Calculated properties

When tetragonal LaAsSb (P4/nmm) is calculated with GGA-PBEsol (remark: doubtful), the density of states N(E) averaged over approximately EF ± 0.2 eV is 0.721 states/eV per atom.
When orthorhombic MoCr5 (Cmmm) is calculated with LDA, the density of states N(E) averaged over approximately EF ± 0.2 eV is 0.707 states/eV per atom.
We ran GGA-PBEsol on tetragonal UFe2P2 (P4/nmm) ((001) plane strained biaxially by +1%) and found that its density of states N(E) averaged over approximately EF ± 0.2 eV is 1.045 states/eV per atom, its near-EF spin polarization is 42.23 %, its maximum spin magnetic moment on a single atom is 0.369 μB, its E(ε) − E(0) is 2.845 meV per atom and its average of the two in-plane principal stresses (tension taken as positive) is 3.394 GPa.
When tetragonal MoRh6Ga (P4/mmm) (+2.4% [100] uniaxial strain, lateral dimensions fixed) is calculated with BEEF-vdW, the density of states N(E) averaged over approximately EF ± 0.2 eV is 0.700 states/eV per atom.
When B2 AgCd is calculated with WC, the density of states N(E) averaged over approximately EF ± 0.2 eV is 0.254 states/eV per atom and the mean magnitude of the group velocity on the Fermi surface is 15.10 10⁵ m/s.
We ran HSE on orthorhombic Zr4Ti2NbBi (Amm2) and found that its density of states N(E) averaged over approximately EF ± 0.2 eV is 0.650 states/eV per atom.
We ran LDA on tetragonal TiCo3 (I4/mmm) and found that its density of states N(E) averaged over approximately EF ± 0.2 eV is 1.473 states/eV per atom, its mean magnitude of the group velocity on the Fermi surface is 1.853 10⁵ m/s and its maximum spin magnetic moment on a single atom is 0.000 μB.
When orthorhombic Sc3BiSe2 (Immm) (at the lattice parameters of Sc3BiTe2) is calculated with TASK, the density of states N(E) averaged over approximately EF ± 0.2 eV is 0.696 states/eV per atom.
When cubic CoFe7 (Fm-3m) is calculated with r²SCAN, the density of states N(E) averaged over approximately EF ± 0.2 eV is 0.852 states/eV per atom, the near-EF spin polarization is -70.37 % and the maximum spin magnetic moment on a single atom is 2.908 μB.
We ran GGA-PBEsol on hexagonal CaAuAs (P-6m2) and found that its density of states N(E) averaged over approximately EF ± 0.2 eV is 0.298 states/eV per atom, its mean magnitude of the group velocity on the Fermi surface is 4.606 10⁵ m/s, its arithmetic mean of the Voigt and Reuss shear moduli is 27.66 GPa, its E_Hill is 73.10 GPa, its elastic tensor component C11 is 153.8 GPa and its elastic tensor component C12 is 97.37 GPa.
When Mg2Au3Ag4 (C2/m) is calculated with HSE, the density of states N(E) averaged over approximately EF ± 0.2 eV is 0.223 states/eV per atom.
When tetragonal TlBi (I4/m) is calculated with r²SCAN, the density of states N(E) averaged over approximately EF ± 0.2 eV is 0.556 states/eV per atom.